Computed values

LAK + Boltzmann transport with a constant mean free path run on tetragonal Hf2Ni2Sn (P4/mbm), r²SCAN geometry (remark: the same calculation in r2SCAN missed its lab check; so anisotropic that a polycrystal's value can lie far from the mean) finished: 295 K Hall concentration (unsigned, from the mean Hall coefficient) = 1.27 ×10²² cm⁻³, μ_H/λ at 295 K (mean free path λ in nm) = 2.82 cm²/Vs
HSE06 on r2SCAN geometries run on low-density amorphous InGaZnO4 (4.75 g/cm³), Zn atom (bonded to 5 O at 1.95 to 2.35 Å), pristine structure from quench run 6 (remark: such values missed their lab check; a learned potential made the glass) finished: ⁶⁷Zn C_Q = -22.5 MHz
RPBE + defect scattering theory run on Re2Al (I4/mmm), Al vacancy (remark: not checked against measurements; may not be converged with the cell's size) finished: Δρ_0,avg/c in the dilute limit = 14.0 μΩ cm per at.%
harmonic transition-state theory on r2SCAN+rVV10//rev-vdW-DF2 run on reaction Co(acac)3* → Co(acac)2* + acac* on Al/Co-terminated CoAl(110), acac: acetylacetonate (remark: the same calculation in rev-vdW-DF2 missed its lab check on barriers; the energy of spin polarization is rev-vdW-DF2's; may be too high, as its change with spin is borrowed; DFT didn't follow the whole path; the slab's lower magnetic state isn't used) finished: log10 of the rate constant of the forward reaction in s⁻¹ at 200 °C = 6.8, log10 of the rate constant of the forward reaction in s⁻¹ at 300 °C = 8.0, log10 of the rate constant of the forward reaction in s⁻¹ at 400 °C = 8.9, log10 of the reverse rate coefficient in s⁻¹ per surface site at 300 °C, for unit coverages of the reacting species = -4.2, base-10 logarithm of the reactive sticking coefficient at 300 °C = 0.0
RPBE//r2SCAN+rVV10 run on (100)-(2×1) Si0.5Ge0.5 with one Cl on each dimer atom, etch step (*Si)SiCl3 + Cl(g) → *Si• + SiCl4(g) (Cl• breaking the last Si-Si back bond; once the site has reacted with 2 Cl2), surface area of 1.22 nm² per cell (remark: r2SCAN+rVV10 missed its lab check on barriers; includes the strain of a crowded layer; one random arrangement of the alloy; semilocal DFT tends to lower or remove radicals' barriers) finished: reaction barrier with respect to the adsorbed reactant = 0.56 eV
HSE run on Si dangling bond (backed by three O) with added OH near the interface of nitrided SiO2 on Si(001), 5.9 Å into the a-SiO2 from interface 1 (remark: one site in one model; shallow levels aren't counted; a lower structure may be missing) finished: most stable charge state over the full Si bandgap = 0.00 e
HSE06 (partly with r2SCAN force constants) + T-matrix and Boltzmann transport run on monoclinic HfO2 (P2_1/c), Si incorporated on the Hf sublattice, neutral charge state, relaxed off-site Si, orientation-averaged (remark: the same calculation in r2SCAN missed its lab check; the host's anharmonic force constants fit less well than usual) finished: defect concentration for a 10% reduction in lattice thermal conductivity at 300 K = 2.7e+19 per cm³, defect concentration for a 50% reduction in lattice thermal conductivity at 300 K = 4e+20 per cm³
r²SCAN run on amorphous InZnO_x (In/Zn = 1/3), In atom (bonded to 5 O; to 6 O without the defect; 2.66 Å from the defect) at an O vacancy holding two H (charge +2; as one H on metal and a hydroxyl; the missing O was bonded to 3 In and 1 Zn; nearest metals Zn at 2.1 Å, In at 2.1 Å, In at 2.2 Å, In at 2.7 Å and Zn at 2.8 Å) (remark: such values missed their lab check, which had only other elements; a learned potential made the glass) finished: ¹¹⁵In quadrupole coupling C_Q (eQV_zz/h) = 162 MHz, EFG asymmetry parameter η = 0.23
ωB97M-V//ωB97X-D3(BJ) run on gaseous FeI(CO)2, name: dicarbonyliodoiron finished: Fe 3d weight in the hole orbital created by vertical ionization = 63 %, C 2p weight in the hole orbital created by vertical ionization = 15 %, O 2p weight in the hole orbital created by vertical ionization = 10 %, I 5p weight in the hole orbital created by vertical ionization = 7 %, RMS radius of the orbital vacated by vertical ionization = 1.6 Å
ωB97M-V//r2SCAN+rVV10 run on amorphous SiO2 film surface with an areal OH density of 4.1/nm², butyl(dimethylamino)dimethylsilane adsorbed, A = 1.45 nm² per cell (remark: not checked against measurements; one patch of a glass that a learned potential made; the slab has a lower form) finished: E_ads of the molecule (negative = bound) = -1.17 eV
harmonic transition-state theory on r2SCAN+rVV10//rev-vdW-DF2 run on reaction Ru(C2H5)(Cp)* → Ru(C2H5)* + (Cp)* on Ru(0001) (remark: the same calculation in rev-vdW-DF2 missed its lab check on barriers) finished: log10 of the rate constant of the forward reaction in s⁻¹ at 200 °C = 9.3, log10 of the rate constant of the forward reaction in s⁻¹ at 300 °C = 10.1, log10 of the rate constant of the forward reaction in s⁻¹ at 400 °C = 10.6, log10 of the reverse rate coefficient in s⁻¹ per surface site at 300 °C, for unit coverages of the reacting species = 3.2
r2SCAN + a Boltzmann size-effect model run on MoP (P-6m2), (10-10) top surface, current along [0001], single crystal with fully diffuse surfaces (remark: not checked against measurements; its bulk resistivity comes from a calculation that missed its lab check) finished: electrical resistivity at T = 295 K for a square cross-section interconnect line with 5 nm width = 21.9 uOhm cm, electrical resistivity at T = 295 K for a square cross-section interconnect line with 10 nm width = 15.2 uOhm cm, electrical resistivity at T = 295 K for a square cross-section interconnect line with 20 nm width = 11.9 uOhm cm
HSE run on O_i defect in amorphous In-Ga-Zn oxide, cation ratio In:Ga:Zn = 2:1:2, at a site where it rests at charge 0 as a peroxide ion, with O bonded to Zn at 2.10 Å, In at 2.20 Å, In at 2.21 Å, and O bonded to In at 2.28 Å, In at 2.41 Å, In at 2.51 Å, Fermi level at the conduction band minimum, against ½O2 (remark: a learned potential made the glass; not checked against measurements, and a related check on crystals missed; a single hole may be bound too weakly; one site in one model) finished: E_form, charge state -1 = 0.66 eV
r²SCAN run on amorphous In-Ga-Zn-O (In:Ga:Zn = 1:3:6), O atom (neighbours Zn at 1.88 Å (which has 4 O), Zn at 1.97 Å (5 O), Zn at 2.01 Å (4 O), Ga at 2.15 Å (5 O); 3.74 Å from the defect) at interstitial H (charge -1; as H on metal; nearest metals Zn at 1.6 Å, Zn at 1.7 Å, Zn at 2.7 Å, Zn at 3.0 Å and Zn at 3.0 Å) (remark: such values missed their lab check; a learned potential made the glass; usually not the lowest form at this charge) finished: electric quadrupole coupling constant C_Q of the O-17 nucleus = 2.74 MHz, EFG asymmetry parameter η = 0.73
rev-vdW-DF2//r2SCAN+rVV10 run on Ru(EtCp)2 adsorbed on amorphous Si3N4 with 4.3 NH2 and 4.3 NH per nm², molecularly adsorbed at 0.86 per nm² (remark: not checked against measurements; one small patch, and a learned potential made the glass; the surface is metastable, as it has a lower form) finished: adsorption energy (negative if bound) = -0.81 eV
DD-RSH-CAM run on rutile SnO2 (P4_2/mnm), As incorporated on the O sublattice finished: shortest As–O bond length, q = +5 = 1.75 Å, As dopant offset from the lattice site at q = +5 = 1.59 Å, shortest As–O bond length, q = +3 = 1.80 Å, As dopant offset from the lattice site at q = +3 = 1.33 Å, shortest As–O bond length, q = +1 = 1.85 Å, As dopant offset from the lattice site at q = +1 = 0.88 Å
RPBE//r2SCAN+rVV10 run on S adsorbed on clean NiAl(110), coverage 4.3 nm⁻², reaction S(g) → S(surface), surface area of 0.92 nm² per cell (remark: r2SCAN+rVV10 missed its lab check) finished: average reaction energy from zero to this coverage = -4.29 eV
r2SCAN+rVV10 run on wurtzite-structure Zn0.67Mg0.33O with 8.33% cation-site occupancy by yttrium and 4.17% charge-compensating metal-site vacancies, σ = 0, single SQS configuration, Zn26Mg16Y4O48 finished: volume per cation = 23.85 Å³, c/a axial ratio = 1.582, average internal parameter u = 0.3840
B3LYP-D4/C-PCM run on solute Ga(OH)2(H2O)-NH2 in liquid H2O, before any attack on the bond shown by the dash, its lowest tautomer has a proton moved finished: interatomic distance r(Ga-N) for the bond to the departing group = 2.020 Å
ωB97M-V//ωB97X-D3(BJ) run on gas-phase reaction Al(CH3CH(CH3)O)(CH3)2 + cyclo[OSiH2OSiH2OSiH2] → Al(OSiH2OSiH2OSiH2CH3)(CH3CH(CH3)O)(CH3), second reactant: a molecular model of a siloxane ring of three Si; surface modeled: silica (remark: not checked against measurements; the new group bends back onto the metal, which a surface may not allow) finished: enthalpy of reaction at 298 K = -131.2 kJ mol⁻¹, ΔG_rxn (100 °C, 1 bar) = -58.6 kJ mol⁻¹, ΔG_rxn (200 °C, 1 bar) = -39.2 kJ mol⁻¹, ΔG_rxn (300 °C, 1 bar) = -20.0 kJ mol⁻¹, ΔG_rxn (400 °C, 1 bar) = -0.9 kJ mol⁻¹
optB88-vdW//rev-vdW-DF2 run on elementary step MoO2(NH3)Br* → MoO2(NH3)* + Br* on β-Mo2N(001) (Mo/N termination) (remark: the same calculation in rev-vdW-DF2 missed its lab check; the barrier may be too low, as DFT didn't follow the whole path) finished: activation energy (E_a) relative to the adsorbed reactant state = 0.30 eV
LAK on r2SCAN geometries run on amorphous In-Ga-Zn-O (In:Ga:Zn = 10:1:1), In atom (bonded to 5 O; to 6 O without the defect; 2.61 Å from the defect) at interstitial H (charge +1; as a hydroxyl; nearest metals In at 2.5 Å, In at 2.6 Å, In at 2.6 Å, In at 2.9 Å and In at 3.1 Å) (remark: such values missed their lab check, which had only other elements; a learned potential made the glass) finished: ¹¹⁵In quadrupole coupling C_Q (eQV_zz/h) = 148 MHz
GGA-PBEsol run on copper solute at the Σ7 CSL symmetric tilt boundary (321)[-111] in fcc rhodium, 0.81 nm² per solute atom (remark: the same calculation in r2SCAN missed its lab check) finished: E_seg at the most favorable segregation site, relative to a substitutional site in bulk Rh (negative if bound) = -0.26 eV
rev-vdW-DF2//PBE0-D3(BJ) run on gas-phase reaction Ir(acac)(cod) → Ir(acac) + cod, acac: acetylacetonate, cod: 1,5-cyclooctadiene (remark: not checked against measurements) finished: reaction enthalpy at 298 K = 469.0 kJ mol⁻¹